Calculated properties

CaZrPb$_2$O$_6$ (space group P4mm) by GW (G0W0 from PBE) → computed minimum direct band gap 2.169 eV
CdZrO3 (space group Pnma) by DD-RSH-CAM → computed minimum direct band gap 4.891 eV
K2SnCl4I2 (space group I4/mmm), on the lattice of Rb2SnCl4I2 by HSE06 → computed minimum direct band gap 2.395 eV, median energy of optical excitations 8.853 eV
C$_{28}$H$_{14}$O$_6$ (space group P2$_1$/c), at 4 GPa by r2SCAN+D3(BJ) → computed minimum direct band gap 0.511 eV
C$_{24}$H$_{15}$F$_6$O$_8$PS$_8$ (space group P$\bar{1}$) by ωB97X (remark: doubtful) → computed minimum direct band gap 3.344 eV
C6H8N10O10 (space group P-1), +1.6% biaxial strain in the (010) plane, other dimensions held by LDA → computed minimum direct band gap 2.601 eV
Li$_2$AgF$_3$ (space group P$\bar{3}$m1) by TASK → computed minimum direct band gap 3.585 eV
GaAlN2 (space group P63mc) by HSE06+D3(BJ) → computed minimum direct band gap 3.960 eV
Ag$_2$ZnSiSe$_2$Te$_2$ (space group C2) by HSE06 → computed minimum direct band gap 1.231 eV
Al$_4$AsSb$_3$ (space group I$\bar{4}$2m) by CAM-B3LYP → computed minimum direct band gap 4.183 eV
Au$_3$AsSe$_3$ (space group R3c) by HSE06@PBE → computed minimum direct band gap 1.889 eV
C$_{28}$H$_{24}$N$_2$O$_4$S$_4$ (space group P$\bar{1}$), at 0.5 GPa by HLE16 → computed minimum direct band gap 1.282 eV